DFT results

Calculations on the (101) surface of ZrO2 (P42/nmc) (ending in O over O and 2 Zr) with r2SCAN meta-GGA yield an energy of occupied surface states above the valence band maximum of 0.21 eV and a directionally averaged tensile surface stress of 3.8 N/m. Calculations on the Vac_Te defect in Sr3TeS2 (No. 71) (in the growth that favours it most) with r2SCAN+rVV10 with HSE06 band edges (remark: further charges may be stable) yield a defect formation energy ΔHD,q (q = +2, EF = EV) of -3.00 eV, a defect formation energy ΔHD,q (q = +1, EF = EV) of -2.02 eV and a defect formation energy ΔHD,q (q = 0, EF = EV) of 0.16 eV.